Calculated properties

- Mg1 O8 Zn7 [No. 156]: HSE06 net moment 0.00 μB/atom
- La3 Mg4 Si4 [No. 71]: r²SCAN net moment 0.09 μB/atom
- Cd4 Se6 Si1 [No. 9]: HSE06 net moment 0.00 μB/atom
- As1 Ho1 Se1 [No. 62]: r2SCAN+rVV10 (remark: 4f moments left out) net moment 0.00 μB/atom
- N8 Nb8 O24 Sn1 Sr15 [No. 8]: r²SCAN net moment 0.00 μB/atom
- copper(II) gallate [No. 141]: r2SCAN+U net moment 0.00 μB/atom
- DyNi4In6 [I-42m]: r²SCAN (remark: 4f moments left out) net moment 0.00 μB/atom
- La2 Si3 Zn6 [No. 189]: r²SCAN net moment 0.00 μB/atom
- O9 Ta3 Y1 [No. 11]: r²SCAN net moment 0.00 μB/atom
- Al1 Ga1 Mn1 [No. 38]: r²SCAN net moment 0.00 μB/atom
- Ga1 N27 Sc18 Y8 [No. 156]: HSE06 net moment 0.00 μB/atom
- Hf3 N1 Zr1 [No. 8]: r2SCAN+rVV10 net moment 0.00 μB/atom
- YCu6Si2 [P4/mmm]: r²SCAN net moment 0.00 μB/atom
- As1 Hg1 Li1 O4 [No. 63]: r²SCAN net moment 0.00 μB/atom
- Mg2 O4 Zr1 [No. 91]: HSE06 net moment 0.00 μB/atom
- Cu3 Pd1 Sr4 [No. 25]: r²SCAN net moment 0.00 μB/atom
- As1 La5 S4 [No. 139]: GGA-PBEsol net moment 0.00 μB/atom
- monoclinic gallium telluride: vdW-DF3-opt2 net moment 0.00 μB/atom
- Ag16 Ge7 O24 Ru1 [No. 1]: HSE06 net moment 0.00 μB/atom
- Cu2 Ge1 Se2 Te1 [No. 44]: r2SCAN+rVV10 net moment 0.00 μB/atom
- Cu1 Pd1 Sr2 [No. 194]: r2SCAN+rVV10 net moment 0.00 μB/atom
- BaY2Te4 [Pnma]: r2SCAN+rVV10 net moment 0.00 μB/atom
- Ag2 Be1 Se4 Si1 [No. 82]: r2SCAN+rVV10 net moment 0.00 μB/atom
- wurtzite cadmium oxide: r²SCAN net moment 0.00 μB/atom